| Crystal | Functional | Remark | Result |
|---|---|---|---|
| film of Pm$\bar{3}$m MgAu(111) on P$\bar{3}$m1 Pr$_2$O$_3$(0001) | r2SCAN+rVV10 with HSE06 band edges | this method failed a lab check: a barrier's change between two metals on one substrate; 4f levels left out | n-SBH 1.63 eV; p-SBH 3.57 eV |
| P6/mmm ThNi$_2$(10$\bar{1}$0) on P4$_2$/mnm ZnSb$_2$O$_6$(101) | r2SCAN+rVV10 | - | minimum interfacial distance 1.96 Å; interface dipole barrier -2.47 eV |
| Pca2$_1$ HfO$_2$(100) on Fm$\bar{3}$m TaN(100) | r2SCAN+rVV10 | this method missed its lab check | film's out-of-plane static permittivity 18.6 |
| I4/mmm MoSi$_2$(101) on P3$_1$21 Te(10$\bar{1}$0) | r2SCAN+rVV10 | this method failed a lab check: work of separation | separation work 1.73 J m⁻² |